Calculated properties

amorphous InGaZnO4 of low density (5.24 g/cm³), O atom (bonded to 1 Ga and 3 Zn; 3.74 Å from the defect) at an O vacancy (charge +2; the missing O was bonded to 1 In, 1 Ga and 1 Zn; nearest metals In at 1.8 Å, Zn at 2.1 Å, Ga at 2.5 Å, Zn at 2.8 Å and Zn at 3.1 Å) by r²SCAN (remark: not checked against measurements; a learned potential made the glass; includes a lasting rearrangement of the glass; without the cell's charged background, about 0.2 eV higher per unit of positive charge; with the core hole its sign may differ) → initial-state ΔBE(O 1s) vs. the O mean in the defect-free film 0.14 eV, change in the atom's initial-state O 1s binding energy on introducing the defect -0.11 eV